Calculated properties

ordered SnSe0.5Te0.5 (Cm); rev-vdW-DF2; volume: 29.9 Å³/atom
Sn3SeTe5 (P3m1); HSE06+D3(BJ); density of states within about 0.2 eV of the Fermi energy: 0.437 states/eV per atom
C10H15N3O8 (P1); HSE06+D3; theoretical min. direct gap: 5.935 eV
PdPtGe (P63mc), +2.4% biaxial strain in the (0001) plane; GGA-PBEsol; volume: 15.7 Å³/atom